Simulation summary

| crystal | space group | case | method | remark | substitution energy [eV] |
|---|---|---|---|---|---|
| orthorhombic ordered In<sub>0.8</sub>Al<sub>0.2</sub>Sb | F222 | point defect Si<sub>In</sub> (site 2 of 2), 1 of 12 replaced | HSE06 | doubtful | 1.76 |
| hexagonal thallium bromide | P6<sub>3</sub>/mmc | point defect Hg<sub>Tl</sub>, 1 of 18 replaced | PBEsol | - | 1.64 |
| CaGeO3 wollastonite | P-1 | Te substituting for Ge (site 2 of 3), 1 in 6 | HSE06 | - | 3.17 |
| tetragonal InIr<sub>4</sub>La<sub>2</sub>As<sub>3</sub> | P-4m2 | point defect Ge<sub>As</sub> (8-fold site), 1 of 12 replaced | HSE06 | - | 0.12 |
| orthorhombic AuRbCsP | Amm2 | point defect Ge<sub>P</sub> (6-fold site), 1 of 8 replaced | r2SCAN+D3(BJ) | - | 1.37 |
| AgCuFe2O4 | P-6m2 | Cd substituting for Ag, 1 in 4 | r2SCAN | - | -0.17 |
| monoclinic CrCaF<sub>5</sub> | C2/m | point defect Fe<sub>Cr</sub> (site 1 of 2), 1 of 4 replaced | r2SCAN | - | 1.95 |
| rhombohedral SnTiPb<sub>2</sub>O<sub>6</sub> | R3 | point defect Al<sub>Pb</sub> (site 2 of 2), 1 of 8 replaced | r2SCAN | doubtful: a label or description may not fit the structure that was computed | -1.82 |
| tetragonal RhRuSrP<sub>2</sub> | I-4m2 | point defect Hf<sub>Sr</sub>, 1 of 5 replaced | PBEsol | - | 2.24 |
| X2-yttrium orthosilicate | - | point defect Pb<sub>Y</sub> (6-fold site), 1 of 8 replaced | optB88-vdW | doubtful: it includes the strain energy of another functional's geometry | 8.13 |
| YSc2Pd4Zn | R-3m | In substituting for Zn, 1 in 4 | PBEsol | - | -0.19 |
| Ruddlesden-Popper barium orthostannate | - | point defect Sc<sub>Ba</sub>, 1 of 10 replaced | r2SCAN+D3(BJ)-ATM | doubtful: a missing or small moment may come from starting with too little spin, or none | 1.45 |
| rhombohedral potassium dichloroiodate | R-3m | point defect Se<sub>I</sub>, 1 of 7 replaced | r2SCAN+D3(BJ)-ATM | - | 1.69 |
| SrCaIr2Si2 | P4mm | Co substituting for Ir, 1 in 8 | r2SCAN+rVV10 | doubtful: it includes the strain energy of another functional's geometry | 1.12 |
| Co2In3 | P-3m1 | Fe substituting for Co, 1 in 12 | PBEsol | - | 0.32 |
| M-type lutetium tantalate | - | point defect Hf<sub>Lu</sub>, 1 of 4 replaced | HSE06 | doubtful | 2.03 |
| monoclinic AlAsSe<sub>3</sub> | C2/m | point defect Te<sub>Se</sub> (next to 2 Al and 1 As), 1 of 18 replaced | r2SCAN+D3(BJ)-ATM | - | 0.78 |
| Ag1 Cu1 In2 Te4 | I-42m, no. 121 | Zn substitutional on Ag, 1 in 4 | r2SCAN+SOC | doubtful: it includes the strain energy of another functional's geometry | 0.11 |
| ZnAl2SnN4 | Pm | In substituting for Sn, 1 in 4 | PBEsol | doubtful | 1.13 |
| trigonal Pb<sub>2</sub>NaRbAs<sub>2</sub> | P3m1 | point defect Sb<sub>Pb</sub> (site 2 of 2), 1 of 8 replaced | PBEsol+SOC | doubtful: it includes the strain energy of another functional's geometry | 0.22 |
| monoclinic Se<sub>2</sub>S | P2<sub>1</sub> | point defect Cl<sub>Se</sub> (site 2 of 2), 1 of 24 replaced | r2SCAN+rVV10 | doubtful: it includes the strain energy of another functional's geometry | 0.57 |
| corundum-type Ti2O3 | R-3c | Ir substituting for Ti, 1 in 16 | SevenNet-0 (machine-learned potential) | - | 5.53 |
| triclinic Pt<sub>3</sub>Ge<sub>2</sub>Si<sub>2</sub> | P-1 | point defect Ga<sub>Ge</sub>, 1 of 10 replaced | PET-MAD-S 1.6 (machine-learned potential) | - | -0.35 |
| LaSc3Al8 | Cm | Ti substituting for Sc (next to 12 Al, 3 La and 1 Sc), 1 in 9 | PET-OMat-S (machine-learned potential) | - | 0.83 |